With revTPSS, we obtain for carbon dioxide (CO2) in P4_2/mnm, No. 136 (at 1.5 GPa) a conduction-band effective mass of 0.74 m0. Calculations on Mo3Co3Pt2 in Pmm2, No. 25 with r²SCAN yield a cell volume per atom of 14.0 Å^3/atom. Calculations on Ca2TiO4 in P4122 (+1.5% uniaxial strain along [001]) with HSE yield a strain averaged over the two transverse directions of -0.529 %. Calculations on Ba3Mg2Cu2As4 in P-3m1, No. 164 with HSE yield a calculated energy band gap of 0.90 eV. Calculations on Ga5N3PAs in R3m with HSE (remark: doubtful: it includes the strain energy of another functional's geometry) yield an enthalpy of formation of -0.23 eV/atom. Calculations on Pd5Ni7 in Cmmm with r²SCAN yield a compression modulus of 179 GPa. Calculations on Tl2SbBi in P-4m2, No. 115 with PET-OMAD-S (machine-learned potential) yield an enthalpy of formation of 0.21 eV/atom. Calculations on BaPbIn4O8 in Pm, No. 6 with GGA-PBEsol (remark: doubtful) yield a mh* (harmonic average over directions) of 2.619 m0. With MACE-MPA-0 (machine-learned potential), we obtain for CdPb4S5 in I4/mmm, No. 139 a compression modulus of 40 GPa. With LDA, we obtain for ordered InP0.25Sb0.75 in R3m, No. 160 (-1.5% uniaxial strain along [0001]) a density of states N(E) averaged over approximately EF ± 0.2 eV of 0.057 states/eV per atom. Calculations on Co3Ni3Sn2 in Pm, No. 6 with MACE-MPA-0 (machine-learned potential) yield an enthalpy of formation of -0.03 eV/atom. Calculations on TiFePb2O6 in Fm-3m, No. 225 with GGA-PBEsol (remark: doubtful) yield a cell volume per atom of 11.4 Å^3/atom. Calculations on C10H14MgN4O8 in P-1, No. 2 with HSE06+D3 yield a calculated direct gap Eg,dir of 4.834 eV. Calculations on HfAuCuIn in F-43m with SevenNet-0 (machine-learned potential) (remark: without LO-TO splitting) yield a highest Γ-point phonon frequency of 123 cm⁻¹. Calculations on LiSr2AuO4 in P4/mmm, No. 123 with GGA-PBEsol yield a conduction-band effective mass of 1.06 m0. Calculations on BaPb3 in R-3m, No. 166 with LDA yield a density of states N(E) averaged over approximately EF ± 0.4 eV of 0.523 states/eV per atom. Calculations on CaAuSb in P6_3mc, No. 186 (+2.4% biaxial strain in the (10-10) plane, other dimensions held) with rVV10 yield a density of states N(E) averaged over approximately EF ± 0.2 eV of 0.072 states/eV per atom. Calculations on Sr4CuAuAs2 in P4/mmm with HSE yield a calculated direct gap Eg,dir of 0.683 eV and a mh* (harmonic average over directions) of 0.123 m0. With LDA, we obtain for VZrCN in R3m, No. 160 a density of states N(E) averaged over approximately EF ± 0.2 eV of 0.458 states/eV per atom and a mean magnitude of the group velocity on the Fermi surface of 3.925 10⁵ m/s. Calculations on Mn2CoSn in F-43m (at 10 GPa) with LDA yield a density of states N(E) averaged over approximately EF ± 0.2 eV of 1.657 states/eV per atom, a mean magnitude of the group velocity on the Fermi surface of 1.597 10⁵ m/s, a spin polarization P close to the Fermi level of -35.97 % and a largest atomic spin magnetic moment of 2.783 Bohr magnetons. Calculations on Mg3AuIn2 in P4/mmm, No. 123 with r²SCAN yield a density of states N(E) averaged over approximately EF ± 0.2 eV of 0.331 states/eV per atom. With LDA, we obtain for Pb2BiNbO6 in R3, No. 146 a conduction-band effective mass of 0.82 m0. With LAK, we obtain for Zr3AlC in Pm-3m (-1% biaxial strain in the (001) plane) a density of states N(E) averaged over approximately EF ± 0.2 eV of 0.404 states/eV per atom. With GGA-PBEsol, we obtain for lead hafnium oxide (PbHfO3) in R3c, No. 161 a strong-absorption edge at α = 10 × 10⁴ cm⁻¹ of 3.429 eV, a reflectivity R(λ = 589 nm) of 20.02 %, a RI at 589 nm of 2.620, an extinction coefficient at 589 nm of 0.000, a RI at 193 nm of 2.306 and an extinction coefficient at 193 nm of 1.980. Calculations on rhombohedral tetraaluminium tricarbide (+1.12% shear strain between [0001] and [11-20]) with r²SCAN+rVV10 (remark: doubtful) yield a conduction-band effective mass of 0.35 m0. With GGA-PBEsol, we obtain for HgGaAlSe3Te in P1, No. 1 a cell volume per atom of 27.0 Å^3/atom. Calculations on ordered ZnSn0.5Ge0.5S3 in R3, No. 146 with r²SCAN+D3(BJ) yield a unit-cell edge length a of 6.232 Å, a unit-cell parameter c of 17.84 Å, a crystallographic density Dx of 4.270 g cm⁻³ and an average nearest-neighbour interatomic distance of 2.304 Å. Calculations on MnRu2PdCo2 in P4mm with rVV10 (remark: not the ground state) yield a compression modulus of 174 GPa. With HSE, we obtain for Ag2CuInS4 in Fmm2, No. 42 (remark: doubtful: it includes the strain energy of another functional's geometry) an E − E(I-4 ordering) of -4.555 meV per atom. Calculations on distrontium iridium tetroxide (Sr2IrO4) in P4/mmm, No. 123 with SevenNet-0 (machine-learned potential) yield an enthalpy of formation of -1.91 eV/atom. Calculations on ordered Ba0.5Sr0.5Sn2 in P2/m, No. 10 with GGA-PBEsol yield a cell volume per atom of 33.1 Å^3/atom. With PET-OMat-S (machine-learned potential), we obtain for Mn3Fe2Ni in P3m1, No. 156 an elastic stiffness c44 of 74.67 GPa, a VRH Poisson's ratio of 0.164, a vL (polycrystal) of 4.912 km s⁻¹, a polycrystalline shear wave velocity of 3.115 km s⁻¹ and a Debye temperature from elastic constants of 459.6 K.